Calculated properties

## TiSiO₄ [F4̄3m]
LDA+U results
remark: doubtful
hole eff. mass (directional harmonic avg.): 1.614 m₀

## Sc₂GaAlO₆ [P6̄m2], at 4 GPa
RPBE results
hole eff. mass (directional harmonic avg.): 1.123 m₀

## W₂MoS₆, sheet, +4.8% uniaxial strain along a shortest lattice vector, other dimensions held
DFT-PBE results
hole eff. mass (directional harmonic avg.): 1.823 m₀

## Mo₂S₃Se, sheet
DFT-PBEsol results
hole eff. mass (directional harmonic avg.): 0.601 m₀

## Hf₂S₃Se [P3m1]
DFT (LDA) results
hole eff. mass (directional harmonic avg.): 0.277 m₀

## Sr₃V₂O₈ [R3̄m], +1.2% uniaxial strain along [0001]
DFT-r2SCAN results
remark: doubtful
hole eff. mass (directional harmonic avg.): 2.197 m₀

## Sn₃GeO₈ [C2/m], +1.5% biaxial strain in the (010) plane
DFT (LDA) results
hole eff. mass (directional harmonic avg.): 1.609 m₀

## LaScO3 [P3m1]
DFT-r2SCAN results
hole eff. mass (directional harmonic avg.): 2.027 m₀

## SnSi₅Ge₆ [Pmm2]
DFT (LDA) results
remark: doubtful: the gap is so narrow that the bands may be inverted
hole eff. mass (directional harmonic avg.): 0.162 m₀

## InGaZnO₄ [R3m], -0.5% uniaxial strain along [0001]
DFT-PBEsol results
remark: doubtful
hole eff. mass (directional harmonic avg.): 1.015 m₀

## WMoSe₃Te, sheet, +0.75% uniaxial strain in its plane, at right angles to a shortest lattice vector
DFT-PBE results
hole eff. mass (directional harmonic avg.): 0.568 m₀
E(ε) − E(0): 0.506 meV atom⁻¹
uniaxial stress as force per unit width (positive for tension): 0.747 N/m

## ScBi₂FeO₆ [R3], -1% biaxial strain in the (0001) plane
PBEsol+U results
hole eff. mass (directional harmonic avg.): 1.382 m₀
highest spin magnetic moment among all atomic sites: 4.190 μB
E(ε) − E(0): 2.588 meV atom⁻¹
mean in-plane normal stress in the tension-positive convention: -3.206 GPa

## spinel CdGa₂O₄
DFT-PBEsol results
hole eff. mass (directional harmonic avg.): 1.474 m₀

## InP
DFT-PBE results
hole eff. mass (directional harmonic avg.): 0.096 m₀
experiment: hole mass 0.4 m_e (averaged)

## SnSi₄C₅ [I4̄m2], +1.5% biaxial strain in the (100) plane
DFT (LDA) results
remark: doubtful
hole eff. mass (directional harmonic avg.): 0.542 m₀

## Pb₂MgMoO₆ [I4/m], -3% biaxial strain in the (001) plane
DFT-PBE results
hole eff. mass (directional harmonic avg.): 0.446 m₀
E(ε) − E(0): 13.89 meV atom⁻¹
mean in-plane normal stress in the tension-positive convention: -5.730 GPa

## Ta₂O₅ [Pmmn], -1.5% uniaxial strain along [010]
DFT-r2SCAN results
hole eff. mass (directional harmonic avg.): 2.210 m₀
E(ε) − E(0): 2.488 meV atom⁻¹
applied uniaxial stress (σ > 0 for tension): -3.858 GPa

## In₄P₃As [Cm], +0.5% biaxial strain in the (001) plane
DFT-r2SCAN results
hole eff. mass (directional harmonic avg.): 0.165 m₀
E(ε) − E(0): 0.442 meV atom⁻¹
mean in-plane normal stress in the tension-positive convention: 0.555 GPa

## lithium formate monohydrate (LiCH₃O₃)
PBEsol+D3 results
remark: doubtful
hole eff. mass (directional harmonic avg.): 5.385 m₀

## HfZrS₃Se [P3m1]
DFT-PBE results
hole eff. mass (directional harmonic avg.): 0.293 m₀

## SnGe₃SeTe₃ [Cm], +1% biaxial strain in the (001) plane
DFT (LDA) results
hole eff. mass (directional harmonic avg.): 0.278 m₀

## alpha-Al₂O₃, -2.4% biaxial strain in the (0001) plane
optB88-vdW results
hole eff. mass (directional harmonic avg.): 1.296 m₀
E(ε) − E(0): 17.25 meV atom⁻¹
mean in-plane normal stress in the tension-positive convention: -13.53 GPa

## Cs₄CdPb₃Br₁₂ [Im3̄m]
DFT-r2SCAN results
remark: doubtful
hole eff. mass (directional harmonic avg.): 0.306 m₀

## GaAlInB₅N₈ [Pm], -2.25% biaxial strain in the (001) plane, other dimensions held
DFT-PBEsol results
hole eff. mass (directional harmonic avg.): 0.996 m₀
E(ε) − E(0): 15.52 meV atom⁻¹
mean in-plane normal stress in the tension-positive convention: -14.38 GPa